| Crystal | Case | Method | Remark | Result |
|---|---|---|---|---|
| orthorhombic NbB(010)/monoclinic BiO2(001) Schottky contact | - | r2SCAN+rVV10 with HSE06 band edges | this method failed a lab check: a barrier's change between two metals on one substrate | electron barrier -0.06 eV; hole barrier 2.37 eV |
| cubic La2Hf2O7(110)/cubic ScAuSn(110) | - | r2SCAN+rVV10 with HSE06 band edges | - | valence offset (film less substrate) -3.98 eV; conduction offset (film less substrate) 1.77 eV |
| SnO2(101)–Pt(111) interface | - | r2SCAN+rVV10 with HSE06 band edges | - | electron barrier 0.49 eV |
| Cl as an interstitial at the interface of NiGe(101) on Ge(111) | 1.79×10¹⁴ per cm² | DFT (r2SCAN) | another sort of site lies lower; a lone dopant may differ; an idealized interface; this method failed its lab check | energy relative to the main interface site (as an interstitial, in the interior of Ge) 2.55 eV; energy relative to the main interface site (in place of Ge, in the first atomic layer of NiGe) -0.48 eV; energy relative to the main interface site (as an interstitial, in the interface) 0.00 eV; energy relative to the main interface site (in place of Ge, in the interior of NiGe) 1.89 eV; energy relative to the main interface site (as an interstitial, in the interior of NiGe) 3.88 eV |
| Hf2Si on Si(001), with segregated Ag | - | DFT (r2SCAN) | - | interface energy 1.17 J/m² |
| InGaSb (In fraction 0.0625)/AlSb on InAs0.8125Sb0.1875(001) | - | HSE06 + spin-orbit coupling | - | electron barrier from the first layer into the second 0.628 eV; hole barrier from the first layer into the second 0.496 eV; calculated first layer's gap 0.412 eV; calculated second layer's gap 1.536 eV |
| I41/amd ZrSiO4(110) on Fm-3m CoO(100) | - | r2SCAN+rVV10 with HSE06 band edges | - | valence offset (film less substrate) -3.20 eV; conduction offset (film less substrate) -0.32 eV |
| amorphous Si0.6Sc0.4O1.8/Si interface | - | DFT (r2SCAN) | a learned potential made the glass; this method failed its lab check | insulator density 2.682 g/cm³; insulator's optical permittivity 2.716 |